Computed values

crystal  space group  case  method  remark  result
MgV2S6  C2/m  +3% biaxial strain in the (001) plane  DFT-r2SCAN  doubtful  mean high-frequency relative permittivity 8.899; n_avg (long-wavelength limit, mean over directions) 2.983
cubic ordered Hg₀.₂₅Cd₀.₇₅Se  P-43m  -  DFT-HSE06  -  V/N 29.1 Å3/atom
orthorhombic Cl₃Cs₂FH₂  Fmm2  +1.2% [100] uniaxial strain  DFT-r2SCAN  -  elastic strain energy 0.170 meV atom⁻¹; σ (uniaxial, tension positive) 0.162 GPa
trigonal Cu₂Ga₂LaY  P-3m1  lattice parameters set to LaYCu₂Si₂ values  DFT-r2SCAN  -  ρλ product along [001] 12.98 10⁻¹⁶ Ω m²